DFT results

Calculations on cubic PtCu2 (Fd-3m, no. 227) with DFT (LDA) yield a computed energy gap of 0.00 eV.

Calculations on rhombohedral Cu2AlBa (R3m, no. 160) (on the lattice of BaMgCu2) with DFT-HSE06 yield a computed energy gap of 0.00 eV.